Calculated properties

Task: estimate the r2SCAN+U result for Sr3ScCrO6 (R-3c, no. 167) (remark: without scattering by spins).
Answer: κL along a at 300 K (BTE, r2SCAN+U) 5.52 W m-1 K-1, lattice thermal conductivity along the b axis at 300 K (BTE, r2SCAN+U) 5.52 W m-1 K-1, phonon thermal conductivity in the c direction at 300 K from the BTE with r2SCAN+U force constants 12.90 W m-1 K-1, phonon thermal conductivity κph in the direction where it is highest, from the Boltzmann equation with r2SCAN+U at 300 K 12.90 W m-1 K-1 and r2SCAN+U BTE mean phonon thermal conductivity at 300 K neglecting phonon-isotope scattering 8.02 W m-1 K-1

Task: estimate the r2SCAN+U result for BeGa2O4 (Pnma, no. 62).
Answer: κL along a at 300 K (BTE, r2SCAN+U) 7.26 W m-1 K-1, lattice thermal conductivity along the b axis at 300 K (BTE, r2SCAN+U) 10.96 W m-1 K-1, phonon thermal conductivity in the c direction at 300 K from the BTE with r2SCAN+U force constants 14.07 W m-1 K-1, phonon thermal conductivity κph in the direction where it is highest, from the Boltzmann equation with r2SCAN+U at 300 K 14.07 W m-1 K-1, thermal-conductivity-weighted median phonon mean free path Λ50 at 300 K (Boltzmann transport, r2SCAN with Hubbard U) 54.5 nm and r2SCAN+U BTE mean phonon thermal conductivity at 300 K neglecting phonon-isotope scattering 10.88 W m-1 K-1

Q: What does r2SCAN+U give for Cd2Mn3O8 (C2/m, no. 12) (remark: without scattering by spins)?
A: The κL along a at 300 K (BTE, r2SCAN+U) is 9.05 W m-1 K-1, the lattice thermal conductivity along the b axis at 300 K (BTE, r2SCAN+U) is 10.29 W m-1 K-1, the phonon thermal conductivity in the c direction at 300 K from the BTE with r2SCAN+U force constants is 12.51 W m-1 K-1, the phonon thermal conductivity κph in the direction where it is highest, from the Boltzmann equation with r2SCAN+U at 300 K is 12.55 W m-1 K-1 and the r2SCAN+U BTE mean phonon thermal conductivity at 300 K neglecting phonon-isotope scattering is 10.49 W m-1 K-1.

Q: What does r2SCAN+U give for CuMg(SO4)2 (P2_1/c, no. 14) (remark: without scattering by spins)?
A: The κL along a at 300 K (BTE, r2SCAN+U) is 3.77 W m-1 K-1, the lattice thermal conductivity along the b axis at 300 K (BTE, r2SCAN+U) is 4.56 W m-1 K-1, the phonon thermal conductivity in the c direction at 300 K from the BTE with r2SCAN+U force constants is 4.39 W m-1 K-1, the phonon thermal conductivity κph in the direction where it is highest, from the Boltzmann equation with r2SCAN+U at 300 K is 4.56 W m-1 K-1 and the r2SCAN+U BTE mean phonon thermal conductivity at 300 K neglecting phonon-isotope scattering is 3.99 W m-1 K-1.

Q: What does r2SCAN+U give for FeZrSbO6 (P312, no. 149) (remark: without scattering by spins)?
A: The κL along a at 300 K (BTE, r2SCAN+U) is 12.77 W m-1 K-1, the lattice thermal conductivity along the b axis at 300 K (BTE, r2SCAN+U) is 12.77 W m-1 K-1, the phonon thermal conductivity in the c direction at 300 K from the BTE with r2SCAN+U force constants is 13.04 W m-1 K-1, the phonon thermal conductivity κph in the direction where it is highest, from the Boltzmann equation with r2SCAN+U at 300 K is 13.04 W m-1 K-1 and the r2SCAN+U BTE mean phonon thermal conductivity at 300 K neglecting phonon-isotope scattering is 12.97 W m-1 K-1.

Q: What does r2SCAN+U give for Na4CuO3 (Cc, no. 9) (remark: without scattering by spins)?
A: The κL along a at 300 K (BTE, r2SCAN+U) is 1.03 W m-1 K-1, the lattice thermal conductivity along the b axis at 300 K (BTE, r2SCAN+U) is 1.14 W m-1 K-1, the phonon thermal conductivity in the c direction at 300 K from the BTE with r2SCAN+U force constants is 1.24 W m-1 K-1, the phonon thermal conductivity κph in the direction where it is highest, from the Boltzmann equation with r2SCAN+U at 300 K is 1.27 W m-1 K-1 and the r2SCAN+U BTE mean phonon thermal conductivity at 300 K neglecting phonon-isotope scattering is 1.14 W m-1 K-1.

Task: estimate the r2SCAN+U result for MgFe2Mo2O8Cl2 (C2/m, no. 12) (remark: without scattering by spins).
Answer: κL along a at 300 K (BTE, r2SCAN+U) 1.99 W m-1 K-1, lattice thermal conductivity along the b axis at 300 K (BTE, r2SCAN+U) 1.90 W m-1 K-1, phonon thermal conductivity in the c direction at 300 K from the BTE with r2SCAN+U force constants 1.85 W m-1 K-1, phonon thermal conductivity κph in the direction where it is highest, from the Boltzmann equation with r2SCAN+U at 300 K 2.01 W m-1 K-1 and r2SCAN+U BTE mean phonon thermal conductivity at 300 K neglecting phonon-isotope scattering 1.93 W m-1 K-1

Q: What does r2SCAN+U give for Li4Co3Ti3Nb2O16 (Cm, no. 8) (remark: without scattering by spins)?
A: The κL along a at 300 K (BTE, r2SCAN+U) is 2.96 W m-1 K-1, the lattice thermal conductivity along the b axis at 300 K (BTE, r2SCAN+U) is 3.87 W m-1 K-1, the phonon thermal conductivity in the c direction at 300 K from the BTE with r2SCAN+U force constants is 2.62 W m-1 K-1, the phonon thermal conductivity κph in the direction where it is highest, from the Boltzmann equation with r2SCAN+U at 300 K is 3.87 W m-1 K-1 and the r2SCAN+U BTE mean phonon thermal conductivity at 300 K neglecting phonon-isotope scattering is 3.16 W m-1 K-1.

Task: estimate the r2SCAN+U result for Mn2Ge3O8 (C2/m, no. 12) (remark: without scattering by spins).
Answer: κL along a at 300 K (BTE, r2SCAN+U) 9.51 W m-1 K-1, lattice thermal conductivity along the b axis at 300 K (BTE, r2SCAN+U) 10.85 W m-1 K-1, phonon thermal conductivity in the c direction at 300 K from the BTE with r2SCAN+U force constants 13.60 W m-1 K-1, phonon thermal conductivity κph in the direction where it is highest, from the Boltzmann equation with r2SCAN+U at 300 K 13.69 W m-1 K-1 and r2SCAN+U BTE mean phonon thermal conductivity at 300 K neglecting phonon-isotope scattering 11.08 W m-1 K-1

Q: What does r2SCAN+U give for NiGeO2 (P1, no. 1) (remark: without scattering by spins)?
A: The κL along a at 300 K (BTE, r2SCAN+U) is 2.27 W m-1 K-1, the lattice thermal conductivity along the b axis at 300 K (BTE, r2SCAN+U) is 3.22 W m-1 K-1, the phonon thermal conductivity in the c direction at 300 K from the BTE with r2SCAN+U force constants is 2.92 W m-1 K-1, the phonon thermal conductivity κph in the direction where it is highest, from the Boltzmann equation with r2SCAN+U at 300 K is 3.78 W m-1 K-1 and the r2SCAN+U BTE mean phonon thermal conductivity at 300 K neglecting phonon-isotope scattering is 2.75 W m-1 K-1.

Q: What does r2SCAN+U give for Ca2TaMoO6 (P21/m) (remark: without scattering by spins)?
A: The κL along a at 300 K (BTE, r2SCAN+U) is 5.27 W m-1 K-1, the lattice thermal conductivity along the b axis at 300 K (BTE, r2SCAN+U) is 5.55 W m-1 K-1, the phonon thermal conductivity in the c direction at 300 K from the BTE with r2SCAN+U force constants is 5.24 W m-1 K-1, the phonon thermal conductivity κph in the direction where it is highest, from the Boltzmann equation with r2SCAN+U at 300 K is 5.55 W m-1 K-1 and the r2SCAN+U BTE mean phonon thermal conductivity at 300 K neglecting phonon-isotope scattering is 5.38 W m-1 K-1.

Task: estimate the r2SCAN+U result for ZnMnSnO4 (P4_122, no. 91) (remark: without scattering by spins).
Answer: κL along a at 300 K (BTE, r2SCAN+U) 6.07 W m-1 K-1, lattice thermal conductivity along the b axis at 300 K (BTE, r2SCAN+U) 6.07 W m-1 K-1, phonon thermal conductivity in the c direction at 300 K from the BTE with r2SCAN+U force constants 6.88 W m-1 K-1, phonon thermal conductivity κph in the direction where it is highest, from the Boltzmann equation with r2SCAN+U at 300 K 6.88 W m-1 K-1 and r2SCAN+U BTE mean phonon thermal conductivity at 300 K neglecting phonon-isotope scattering 6.38 W m-1 K-1